When CaB6 in Pm-3m is calculated with r²SCAN+rVV10, the net magnetization is 0.00 μ_B/atom.
We ran r²SCAN+rVV10 on ZnMg4Se5 in I-4 and found that its net magnetization is 0.00 μ_B/atom.
When Ir2TaMg2 in I4/mmm is calculated with r2SCAN, the net magnetization is 0.00 μ_B/atom.
We ran r2SCAN on Ga2AuTe5 in I4/m and found that its net magnetization is 0.00 μ_B/atom.
We ran r²SCAN+U on Rh2NiO4 in Imma and found that its net magnetization is 0.00 μ_B/atom.
When Tb2SeS in R3m is calculated with r2SCAN (remark: 4f moments left out), the net magnetization is 0.00 μ_B/atom.
We ran r²SCAN+rVV10 on Cu9Sr9KP9 in R3m (remark: the magnetic order is undecided) and found that its net magnetization is 0.01 μ_B/atom.
When Sn3Ti4CaO12 in P-1 is calculated with r2SCAN, the net magnetization is 0.00 μ_B/atom.
When Sr2Pa2O7 in Fd-3m is calculated with SCAN, the net magnetization is 0.00 μ_B/atom.
When HgGa2SnAsP3 in Cm is calculated with r²SCAN+rVV10, the net magnetization is 0.00 μ_B/atom.
When Sn2Cu2Ir3Hf3Sc2Sb3 in R3m is calculated with r2SCAN, the net magnetization is 0.00 μ_B/atom.
We ran HSE06+D3 on Cs5AsSe4 in P21 and found that its net magnetization is 0.00 μ_B/atom.
We ran optB86b-vdW on La2Cs2GeS2 in R-3m and found that its net magnetization is 0.00 μ_B/atom.
When CuMnO2 in C2/m is calculated with r²SCAN+U, the net magnetization is 0.00 μ_B/atom.
We ran r2SCAN on Mo3Li2Se4 in R-3 and found that its net magnetization is 0.00 μ_B/atom.
When Ag4Mg3TeO8 in R-3m is calculated with r2SCAN, the net magnetization is 0.00 μ_B/atom.
When Tl2NiW2Nb4 in I4/mmm is calculated with r2SCAN, the net magnetization is 0.00 μ_B/atom.
We ran r2SCAN on Li4CaIn2GeTe4S4 in P-42m and found that its net magnetization is 0.00 μ_B/atom.
When FeSbO4 in P-421m is calculated with HSE06, the net magnetization is 0.00 μ_B/atom.
We ran HSE06 on MoTiZnO6 in Pbcn and found that its net magnetization is 0.00 μ_B/atom.
When YKH4 in R-3m is calculated with r2SCAN, the net magnetization is 0.00 μ_B/atom.
We ran r²SCANh on VBiBa2O6 in Cmc21 and found that its net magnetization is 0.00 μ_B/atom.
We ran r²SCAN+rVV10 on GeSi8C9 in I-4m2 and found that its net magnetization is 0.00 μ_B/atom.
We ran r²SCAN+rVV10 on Sc3CsS5 in C2/m and found that its net magnetization is 0.00 μ_B/atom.